Relaxed structures from a DFT study of Al(CH3)2 adsorbed on Al-terminated RuAl(100) precovered with 2.5 acac per nm²

They can include metastable forms and reference structures, such as a clean host or a free molecule. Learned potentials proposed many of the starting structures, and made any amorphous part.

A slab (Al73C22H34O8Ru54), relaxed in rev-vdW-DF2 with the first 72 atoms held:
191
Lattice="12.6974 0 0 0 12.6974 0 0 0 27.5" pbc="T T F"
Al 0 0 6
Al 4.233 0 6
Al 8.465 0 6
Al 2.116 2.116 6
Al 6.349 2.116 6
Al 10.581 2.116 6
Al 0 4.233 6
Al 4.233 4.233 6
Al 8.465 4.233 6
Al 2.116 6.349 6
Al 6.349 6.349 6
Al 10.581 6.349 6
Al 0 8.465 6
Al 4.233 8.465 6
Al 8.465 8.465 6
Al 2.116 10.581 6
Al 6.349 10.581 6
Al 10.581 10.581 6
Ru 2.116 0 7.496
Ru 6.349 0 7.496
Ru 10.581 0 7.496
Ru 0 2.116 7.496
Ru 4.233 2.116 7.496
Ru 8.465 2.116 7.496
Ru 2.116 4.233 7.496
Ru 6.349 4.233 7.496
Ru 10.581 4.233 7.496
Ru 0 6.349 7.496
Ru 4.233 6.349 7.496
Ru 8.465 6.349 7.496
Ru 2.116 8.465 7.496
Ru 6.349 8.465 7.496
Ru 10.581 8.465 7.496
Ru 0 10.581 7.496
Ru 4.233 10.581 7.496
Ru 8.465 10.581 7.496
Al 0 0 8.993
Al 4.233 0 8.993
Al 8.465 0 8.993
Al 2.116 2.116 8.993
Al 6.349 2.116 8.993
Al 10.581 2.116 8.993
Al 0 4.233 8.993
Al 4.233 4.233 8.993
Al 8.465 4.233 8.993
Al 2.116 6.349 8.993
Al 6.349 6.349 8.993
Al 10.581 6.349 8.993
Al 0 8.465 8.993
Al 4.233 8.465 8.993
Al 8.465 8.465 8.993
Al 2.116 10.581 8.993
Al 6.349 10.581 8.993
Al 10.581 10.581 8.993
Ru 2.116 0 10.489
Ru 6.349 0 10.489
Ru 10.581 0 10.489
Ru 0 2.116 10.489
Ru 4.233 2.116 10.489
Ru 8.465 2.116 10.489
Ru 2.116 4.233 10.489
Ru 6.349 4.233 10.489
Ru 10.581 4.233 10.489
Ru 0 6.349 10.489
Ru 4.233 6.349 10.489
Ru 8.465 6.349 10.489
Ru 2.116 8.465 10.489
Ru 6.349 8.465 10.489
Ru 10.581 8.465 10.489
Ru 0 10.581 10.489
Ru 4.233 10.581 10.489
Ru 8.465 10.581 10.489
Al 10.568 2.108 11.937
Al 8.473 12.694 11.947
Al 4.229 0.002 11.954
Al 2.134 2.141 11.964
Al 6.345 2.142 11.979
Al 0.028 4.248 11.959
Al 4.252 4.238 12.015
Al 8.426 4.242 11.971
Al 6.323 6.326 12.012
Al 2.122 6.35 11.984
Al 10.581 6.364 11.954
Al 4.229 8.449 11.986
Al 0.002 8.459 11.988
Al 8.46 8.457 11.967
Al 2.122 10.572 11.96
Al 6.349 10.569 11.95
Al 10.584 10.587 11.955
Al 0.003 12.672 11.953
Ru 12.68 2.101 13.419
Ru 10.622 4.217 13.425
Ru 2.097 0.025 13.488
Ru 10.619 0.039 13.51
Ru 4.213 2.125 13.533
Ru 8.503 2.118 13.498
Ru 0.02 6.33 13.541
Ru 8.434 6.371 13.516
Ru 2.11 8.441 13.538
Ru 6.355 8.485 13.526
Ru 10.57 8.47 13.508
Ru 4.264 10.566 13.521
Ru 8.457 10.563 13.496
Ru 12.696 10.591 13.52
Ru 6.355 12.647 13.496
Ru 2.081 4.26 13.558
Ru 4.2 6.346 13.562
Ru 6.342 4.259 13.872
Al 6.376 1.986 14.722
Al 8.61 4.246 14.742
Al 10.583 6.33 14.72
Al 2.127 10.586 14.722
Al 10.57 10.607 14.735
Al 4.21 12.688 14.743
Al 8.506 12.69 14.724
Al 2.034 2.136 14.833
Al 0.004 0.013 14.938
Al 10.618 2.137 14.94
Al 4.093 4.228 14.927
Al 4.218 8.472 14.895
Al 8.474 8.474 14.928
Al 12.674 8.469 14.893
Al 6.38 10.556 14.93
Al 12.668 4.17 14.962
Al 2.076 6.376 15.024
Al 6.307 6.523 14.957
Al 6.22 4.235 16.456
O 11.018 2.479 16.632
O 0.228 0.236 16.714
O 4.368 8.331 16.674
O 12.59 8.484 16.695
O 6.659 10.468 16.736
O 8.62 8.295 16.752
C 12.162 3.304 16.851
O 6.316 6.101 16.914
O 1.986 6.334 16.884
H 3.271 4.178 17.031
C 0.99 1.212 17.238
H 7.415 2.046 17.197
C 4.31 3.841 17.189
C 0.677 2.561 17.262
H 4.282 2.752 17.349
H 2.801 0.03 17.358
H 10.952 4.996 17.46
H 6.633 0.144 17.628
C 7.352 3.067 17.614
H 8.409 3.386 17.683
H 1.424 3.179 17.774
C 0.407 8.793 17.838
C 7.347 10.837 17.763
H 0.344 10.932 17.787
C 11.776 4.381 17.866
C 4.724 8.59 17.881
C 8.891 8.847 17.882
H 4.387 10.689 17.885
C 2.181 0.686 18.001
H 4.572 4.319 18.149
H 12.611 5.056 18.105
C 1.904 6.765 18.098
C 6.303 6.623 18.168
H 10.716 7.774 18.178
C 8.389 10.086 18.321
H 2.808 1.487 18.414
C 12.674 10.104 18.422
H 11.576 10.193 18.397
C 6.935 12.129 18.41
C 1.269 7.946 18.533
H 3.037 9.739 18.518
C 4.136 9.814 18.511
H 6.959 2.965 18.64
C 5.631 7.765 18.575
H 1.822 0.058 18.835
H 11.41 3.915 18.802
H 8.044 5.503 18.768
C 9.83 8.068 18.761
H 3.66 5.961 19.037
H 6.049 11.963 19.046
H 7.731 12.568 19.025
H 2.255 4.875 19.06
H 9.345 7.134 19.079
C 7.082 5.843 19.182
C 2.566 5.925 19.159
H 8.808 10.471 19.252
H 0.337 10.249 19.449
H 6.541 4.934 19.494
H 4.497 9.979 19.535
H 5.816 8.047 19.613
H 1.461 8.217 19.572
H 10.134 8.626 19.655
H 7.26 6.445 20.082
H 2.314 6.278 20.167

A slab (Al73C22H34O8Ru54), relaxed in rev-vdW-DF2 with the first 72 atoms held:
191
Lattice="12.6974 0 0 0 12.6974 0 0 0 27.5" pbc="T T F"
Al 0 0 6
Al 4.233 0 6
Al 8.465 0 6
Al 2.116 2.116 6
Al 6.349 2.116 6
Al 10.581 2.116 6
Al 0 4.233 6
Al 4.233 4.233 6
Al 8.465 4.233 6
Al 2.116 6.349 6
Al 6.349 6.349 6
Al 10.581 6.349 6
Al 0 8.465 6
Al 4.233 8.465 6
Al 8.465 8.465 6
Al 2.116 10.581 6
Al 6.349 10.581 6
Al 10.581 10.581 6
Ru 2.116 0 7.496
Ru 6.349 0 7.496
Ru 10.581 0 7.496
Ru 0 2.116 7.496
Ru 4.233 2.116 7.496
Ru 8.465 2.116 7.496
Ru 2.116 4.233 7.496
Ru 6.349 4.233 7.496
Ru 10.581 4.233 7.496
Ru 0 6.349 7.496
Ru 4.233 6.349 7.496
Ru 8.465 6.349 7.496
Ru 2.116 8.465 7.496
Ru 6.349 8.465 7.496
Ru 10.581 8.465 7.496
Ru 0 10.581 7.496
Ru 4.233 10.581 7.496
Ru 8.465 10.581 7.496
Al 0 0 8.993
Al 4.233 0 8.993
Al 8.465 0 8.993
Al 2.116 2.116 8.993
Al 6.349 2.116 8.993
Al 10.581 2.116 8.993
Al 0 4.233 8.993
Al 4.233 4.233 8.993
Al 8.465 4.233 8.993
Al 2.116 6.349 8.993
Al 6.349 6.349 8.993
Al 10.581 6.349 8.993
Al 0 8.465 8.993
Al 4.233 8.465 8.993
Al 8.465 8.465 8.993
Al 2.116 10.581 8.993
Al 6.349 10.581 8.993
Al 10.581 10.581 8.993
Ru 2.116 0 10.489
Ru 6.349 0 10.489
Ru 10.581 0 10.489
Ru 0 2.116 10.489
Ru 4.233 2.116 10.489
Ru 8.465 2.116 10.489
Ru 2.116 4.233 10.489
Ru 6.349 4.233 10.489
Ru 10.581 4.233 10.489
Ru 0 6.349 10.489
Ru 4.233 6.349 10.489
Ru 8.465 6.349 10.489
Ru 2.116 8.465 10.489
Ru 6.349 8.465 10.489
Ru 10.581 8.465 10.489
Ru 0 10.581 10.489
Ru 4.233 10.581 10.489
Ru 8.465 10.581 10.489
Al 10.561 2.105 11.949
Al 4.237 0.002 11.957
Al 2.14 2.128 11.95
Al 6.345 2.143 11.99
Al 0.01 4.25 11.951
Al 4.257 4.227 12.007
Al 8.428 4.238 11.977
Al 6.343 6.33 11.997
Al 2.119 6.351 11.959
Al 10.572 6.366 11.957
Al 4.231 8.461 11.981
Al 8.464 8.463 11.975
Al 12.69 8.458 11.984
Al 2.123 10.577 11.957
Al 6.356 10.571 11.964
Al 10.582 10.587 11.976
Al 8.473 12.693 11.956
Al 12.694 12.667 11.954
Ru 12.683 2.099 13.407
Ru 10.617 4.215 13.448
Ru 2.106 0.022 13.466
Ru 10.616 0.016 13.521
Ru 8.497 2.121 13.515
Ru 2.074 4.218 13.508
Ru 4.249 6.345 13.514
Ru 12.684 6.334 13.525
Ru 8.432 6.371 13.511
Ru 2.099 8.471 13.516
Ru 6.351 8.489 13.535
Ru 10.579 8.491 13.528
Ru 4.265 10.563 13.545
Ru 8.484 10.564 13.517
Ru 12.683 10.576 13.521
Ru 6.353 12.652 13.496
Ru 4.215 2.13 13.557
Ru 6.323 4.266 13.911
Al 10.564 6.345 14.728
Al 2.108 6.353 14.729
Al 2.108 10.606 14.728
Al 4.212 12.689 14.747
Al 8.5 12.686 14.734
Al 6.378 1.986 14.754
Al 2.037 2.115 14.833
Al 8.596 4.251 14.758
Al 0.016 0.007 14.896
Al 10.632 2.12 14.945
Al 4.046 4.253 14.926
Al 4.207 8.456 14.894
Al 8.48 8.483 14.927
Al 12.672 8.466 14.937
Al 10.595 10.607 14.93
Al 12.674 4.163 14.951
Al 6.343 6.532 14.979
Al 6.403 10.564 14.953
Al 6.103 4.253 16.479
O 11.092 2.425 16.64
O 0.309 0.182 16.667
O 4.257 8.155 16.665
O 8.537 8.338 16.73
O 10.781 10.626 16.745
C 12.243 3.25 16.84
O 12.638 8.362 16.766
O 6.571 10.587 16.757
H 3.077 4.439 16.936
O 6.364 6.097 16.929
C 1.066 1.146 17.203
C 0.764 2.498 17.229
C 4.111 4.154 17.203
H 6.852 1.909 17.29
H 2.875 12.662 17.301
H 11.082 4.958 17.516
H 4.045 3.14 17.624
C 6.992 2.936 17.684
H 1.508 3.105 17.757
H 8.086 3.068 17.758
H 4.218 10.545 17.818
C 11.381 10.907 17.843
H 10.858 0.285 17.917
C 11.899 4.311 17.886
C 4.591 8.46 17.878
C 0.152 8.851 17.938
C 7.065 10.693 17.946
C 2.256 0.605 17.958
H 4.35 4.864 18.018
C 8.608 8.687 17.965
H 0.067 4.955 18.112
C 6.275 6.593 18.196
H 7.254 0.082 18.338
H 2.883 1.395 18.394
H 9.623 6.853 18.436
H 1.78 7.51 18.361
H 2.852 9.607 18.407
C 12.376 10.081 18.414
C 3.949 9.682 18.455
C 7.957 9.795 18.536
H 5.605 12.17 18.528
C 5.506 7.677 18.599
C 10.879 12.108 18.589
H 6.569 2.924 18.703
H 10.557 8.329 18.74
C 6.662 11.925 18.709
H 11.55 3.837 18.825
H 7.976 5.425 18.831
C 9.553 7.881 18.813
H 1.891 12.649 18.77
C 0.898 7.93 18.869
H 9.845 11.909 18.918
H 0.238 7.08 19.113
C 7.025 5.808 19.228
H 0.018 10.37 19.41
H 4.259 9.881 19.489
H 11.497 12.342 19.465
H 6.443 4.931 19.562
H 5.651 7.966 19.641
H 8.195 9.986 19.584
H 1.199 8.418 19.805
H 6.844 11.832 19.788
H 9.267 7.877 19.874
H 7.223 6.423 20.115

A slab (Al73C22H34O8Ru54), relaxed in rev-vdW-DF2 with the first 72 atoms held:
191
Lattice="12.6974 0 0 0 12.6974 0 0 0 27.5" pbc="T T F"
Al 0 0 6
Al 4.233 0 6
Al 8.465 0 6
Al 2.116 2.116 6
Al 6.349 2.116 6
Al 10.581 2.116 6
Al 0 4.233 6
Al 4.233 4.233 6
Al 8.465 4.233 6
Al 2.116 6.349 6
Al 6.349 6.349 6
Al 10.581 6.349 6
Al 0 8.465 6
Al 4.233 8.465 6
Al 8.465 8.465 6
Al 2.116 10.581 6
Al 6.349 10.581 6
Al 10.581 10.581 6
Ru 2.116 0 7.496
Ru 6.349 0 7.496
Ru 10.581 0 7.496
Ru 0 2.116 7.496
Ru 4.233 2.116 7.496
Ru 8.465 2.116 7.496
Ru 2.116 4.233 7.496
Ru 6.349 4.233 7.496
Ru 10.581 4.233 7.496
Ru 0 6.349 7.496
Ru 4.233 6.349 7.496
Ru 8.465 6.349 7.496
Ru 2.116 8.465 7.496
Ru 6.349 8.465 7.496
Ru 10.581 8.465 7.496
Ru 0 10.581 7.496
Ru 4.233 10.581 7.496
Ru 8.465 10.581 7.496
Al 0 0 8.993
Al 4.233 0 8.993
Al 8.465 0 8.993
Al 2.116 2.116 8.993
Al 6.349 2.116 8.993
Al 10.581 2.116 8.993
Al 0 4.233 8.993
Al 4.233 4.233 8.993
Al 8.465 4.233 8.993
Al 2.116 6.349 8.993
Al 6.349 6.349 8.993
Al 10.581 6.349 8.993
Al 0 8.465 8.993
Al 4.233 8.465 8.993
Al 8.465 8.465 8.993
Al 2.116 10.581 8.993
Al 6.349 10.581 8.993
Al 10.581 10.581 8.993
Ru 2.116 0 10.489
Ru 6.349 0 10.489
Ru 10.581 0 10.489
Ru 0 2.116 10.489
Ru 4.233 2.116 10.489
Ru 8.465 2.116 10.489
Ru 2.116 4.233 10.489
Ru 6.349 4.233 10.489
Ru 10.581 4.233 10.489
Ru 0 6.349 10.489
Ru 4.233 6.349 10.489
Ru 8.465 6.349 10.489
Ru 2.116 8.465 10.489
Ru 6.349 8.465 10.489
Ru 10.581 8.465 10.489
Ru 0 10.581 10.489
Ru 4.233 10.581 10.489
Ru 8.465 10.581 10.489
Al 0.007 4.253 11.944
Al 4.242 0.003 11.954
Al 2.136 2.128 11.958
Al 6.338 2.145 11.991
Al 10.557 2.109 11.95
Al 4.26 4.226 12.006
Al 8.435 4.24 11.978
Al 2.121 6.348 11.96
Al 6.346 6.33 11.997
Al 10.57 6.359 11.959
Al 4.232 8.461 11.98
Al 8.465 8.463 11.976
Al 12.692 8.466 11.983
Al 2.122 10.569 11.956
Al 6.357 10.571 11.963
Al 10.583 10.585 11.975
Al 8.475 12.693 11.956
Al 12.69 12.674 11.954
Ru 2.109 0.017 13.436
Ru 12.675 2.109 13.412
Ru 10.618 0.012 13.52
Ru 8.484 2.122 13.509
Ru 2.088 4.201 13.507
Ru 10.618 4.21 13.485
Ru 4.251 6.347 13.511
Ru 12.687 6.348 13.514
Ru 8.435 6.373 13.515
Ru 2.103 8.471 13.521
Ru 6.355 8.49 13.534
Ru 10.58 8.491 13.531
Ru 4.265 10.563 13.541
Ru 8.489 10.565 13.519
Ru 12.685 10.586 13.527
Ru 6.353 12.653 13.491
Ru 4.2 2.127 13.564
Ru 6.317 4.268 13.912
Al 2.112 6.344 14.723
Al 10.566 6.352 14.729
Al 2.112 10.615 14.73
Al 4.205 12.688 14.747
Al 8.498 12.688 14.73
Al 6.361 1.986 14.755
Al 0.013 4.185 14.843
Al 8.581 4.249 14.758
Al 0.036 0.024 14.903
Al 2.025 2.073 14.94
Al 10.607 2.093 14.937
Al 4.044 4.252 14.932
Al 4.21 8.457 14.895
Al 8.482 8.486 14.934
Al 12.677 8.475 14.932
Al 6.403 10.568 14.943
Al 10.601 10.607 14.934
Al 6.349 6.536 14.974
Al 6.093 4.272 16.482
O 0.341 0.469 16.594
O 10.79 2.342 16.722
O 4.259 8.17 16.671
O 8.558 8.347 16.742
O 6.58 10.585 16.746
O 10.832 10.613 16.749
C 1.162 1.608 16.848
O 12.652 8.329 16.76
H 3.067 3.958 16.947
O 6.375 6.112 16.931
C 11.761 3.127 17.223
C 4.066 4.364 17.181
H 6.768 1.929 17.316
C 0.414 2.821 17.255
H 10.537 4.906 17.305
H 2.846 0.396 17.488
H 3.913 5.403 17.514
C 6.982 2.953 17.682
H 8.083 3.029 17.695
H 1.026 3.573 17.769
H 4.236 10.577 17.788
C 11.465 10.907 17.826
H 10.933 0.273 17.891
C 2.2 1.196 17.894
C 4.617 8.492 17.873
C 0.215 8.839 17.913
C 7.091 10.728 17.923
C 11.229 4.335 17.954
C 8.637 8.725 17.968
H 4.367 3.757 18.054
H 2.843 2.03 18.211
C 6.297 6.621 18.193
H 7.314 0.118 18.275
H 12.028 5.006 18.3
H 1.855 7.51 18.318
H 2.89 9.646 18.43
C 3.989 9.723 18.446
C 12.479 10.09 18.375
H 9.657 6.904 18.473
C 7.992 9.844 18.522
H 5.651 12.24 18.466
C 5.54 7.715 18.59
C 10.98 12.109 18.576
H 6.617 2.977 18.723
H 10.589 8.389 18.749
C 6.702 11.98 18.659
H 1.693 0.783 18.788
H 10.641 3.998 18.826
H 7.991 5.443 18.824
C 0.974 7.92 18.836
C 9.586 7.939 18.831
H 9.957 11.905 18.937
H 0.322 7.065 19.081
C 7.049 5.841 19.227
H 0.161 10.399 19.349
H 11.626 12.357 19.427
H 4.326 9.94 19.468
H 6.458 4.976 19.576
H 5.699 8.016 19.627
H 8.243 10.06 19.562
H 6.878 11.906 19.74
H 1.28 8.406 19.771
H 9.298 7.954 19.891
H 7.263 6.464 20.105

A slab (Al73C22H34O8Ru54), relaxed in rev-vdW-DF2 with the first 72 atoms held:
191
Lattice="12.6974 0 0 0 12.6974 0 0 0 27.5" pbc="T T F"
Al 0 0 6
Al 4.233 0 6
Al 8.465 0 6
Al 2.116 2.116 6
Al 6.349 2.116 6
Al 10.581 2.116 6
Al 0 4.233 6
Al 4.233 4.233 6
Al 8.465 4.233 6
Al 2.116 6.349 6
Al 6.349 6.349 6
Al 10.581 6.349 6
Al 0 8.465 6
Al 4.233 8.465 6
Al 8.465 8.465 6
Al 2.116 10.581 6
Al 6.349 10.581 6
Al 10.581 10.581 6
Ru 2.116 0 7.496
Ru 6.349 0 7.496
Ru 10.581 0 7.496
Ru 0 2.116 7.496
Ru 4.233 2.116 7.496
Ru 8.465 2.116 7.496
Ru 2.116 4.233 7.496
Ru 6.349 4.233 7.496
Ru 10.581 4.233 7.496
Ru 0 6.349 7.496
Ru 4.233 6.349 7.496
Ru 8.465 6.349 7.496
Ru 2.116 8.465 7.496
Ru 6.349 8.465 7.496
Ru 10.581 8.465 7.496
Ru 0 10.581 7.496
Ru 4.233 10.581 7.496
Ru 8.465 10.581 7.496
Al 0 0 8.993
Al 4.233 0 8.993
Al 8.465 0 8.993
Al 2.116 2.116 8.993
Al 6.349 2.116 8.993
Al 10.581 2.116 8.993
Al 0 4.233 8.993
Al 4.233 4.233 8.993
Al 8.465 4.233 8.993
Al 2.116 6.349 8.993
Al 6.349 6.349 8.993
Al 10.581 6.349 8.993
Al 0 8.465 8.993
Al 4.233 8.465 8.993
Al 8.465 8.465 8.993
Al 2.116 10.581 8.993
Al 6.349 10.581 8.993
Al 10.581 10.581 8.993
Ru 2.116 0 10.489
Ru 6.349 0 10.489
Ru 10.581 0 10.489
Ru 0 2.116 10.489
Ru 4.233 2.116 10.489
Ru 8.465 2.116 10.489
Ru 2.116 4.233 10.489
Ru 6.349 4.233 10.489
Ru 10.581 4.233 10.489
Ru 0 6.349 10.489
Ru 4.233 6.349 10.489
Ru 8.465 6.349 10.489
Ru 2.116 8.465 10.489
Ru 6.349 8.465 10.489
Ru 10.581 8.465 10.489
Ru 0 10.581 10.489
Ru 4.233 10.581 10.489
Ru 8.465 10.581 10.489
Al 10.567 2.107 11.938
Al 8.472 12.695 11.947
Al 4.229 0.001 11.955
Al 2.135 2.141 11.965
Al 6.344 2.142 11.98
Al 0.026 4.248 11.958
Al 4.251 4.238 12.016
Al 8.426 4.24 11.97
Al 6.321 6.326 12.011
Al 2.122 6.351 11.985
Al 10.582 6.363 11.953
Al 0.004 8.458 11.988
Al 4.229 8.45 11.988
Al 8.46 8.456 11.965
Al 2.125 10.572 11.962
Al 6.349 10.57 11.95
Al 10.584 10.588 11.954
Al 0.003 12.672 11.953
Ru 12.679 2.1 13.419
Ru 10.621 4.217 13.426
Ru 2.099 0.024 13.489
Ru 10.618 0.037 13.511
Ru 4.214 2.124 13.535
Ru 8.501 2.119 13.5
Ru 0.019 6.33 13.543
Ru 8.433 6.367 13.507
Ru 2.112 8.444 13.54
Ru 6.357 8.485 13.527
Ru 10.572 8.469 13.504
Ru 0 10.59 13.517
Ru 4.27 10.566 13.53
Ru 8.458 10.562 13.492
Ru 6.355 12.647 13.496
Ru 2.077 4.261 13.556
Ru 4.2 6.348 13.562
Ru 6.338 4.259 13.873
Al 6.378 1.986 14.727
Al 8.607 4.247 14.742
Al 10.58 6.331 14.717
Al 2.128 10.587 14.724
Al 10.572 10.604 14.734
Al 4.212 12.69 14.749
Al 8.503 12.689 14.723
Al 2.034 2.135 14.831
Al 0.004 0.011 14.935
Al 10.617 2.136 14.94
Al 4.082 4.231 14.928
Al 4.222 8.472 14.902
Al 8.479 8.466 14.923
Al 12.674 8.469 14.895
Al 6.394 10.559 14.937
Al 12.666 4.168 14.963
Al 2.075 6.38 15.02
Al 6.31 6.522 14.957
Al 6.191 4.234 16.45
O 11.012 2.478 16.634
O 0.219 0.23 16.713
O 8.661 8.207 16.727
O 4.393 8.322 16.679
O 12.57 8.523 16.697
O 6.766 10.435 16.722
C 12.16 3.299 16.852
O 6.32 6.086 16.919
O 1.971 6.362 16.88
H 3.223 4.229 17.022
C 0.981 1.204 17.241
H 7.068 1.951 17.229
C 4.258 3.872 17.165
C 0.672 2.553 17.265
H 4.213 2.787 17.339
H 2.79 0.02 17.359
H 10.953 4.994 17.461
C 7.213 2.979 17.613
H 8.308 3.122 17.62
H 1.419 3.169 17.779
C 0.385 8.821 17.843
H 4.438 10.693 17.84
C 7.398 10.723 17.807
H 0.221 10.955 17.824
H 7.736 0.119 17.925
C 11.777 4.378 17.867
C 4.76 8.593 17.882
C 8.888 8.688 17.9
C 2.171 0.673 18.004
H 4.546 4.356 18.115
H 12.614 5.051 18.104
C 1.902 6.802 18.091
C 6.303 6.601 18.177
H 10.773 7.733 18.191
H 6.062 12.347 18.276
H 2.798 1.472 18.423
C 8.36 9.89 18.398
C 7.111 12.057 18.43
C 1.271 7.986 18.524
H 3.1 9.773 18.537
C 4.2 9.837 18.496
H 11.508 10.134 18.471
C 12.61 10.103 18.458
C 5.651 7.755 18.581
H 6.854 2.962 18.656
C 9.831 7.876 18.742
H 1.809 0.041 18.834
H 11.41 3.914 18.803
H 7.975 5.377 18.782
H 9.418 6.87 18.902
H 3.66 5.996 19.024
H 2.25 4.917 19.064
C 7.045 5.793 19.198
C 2.567 5.967 19.154
H 8.732 10.209 19.373
H 6.446 4.933 19.543
H 4.593 10.029 19.504
H 0.296 10.251 19.476
H 7.362 12.087 19.498
H 5.841 8.038 19.618
H 1.465 8.257 19.563
H 10.036 8.337 19.717
H 7.279 6.403 20.081
H 2.324 6.327 20.161
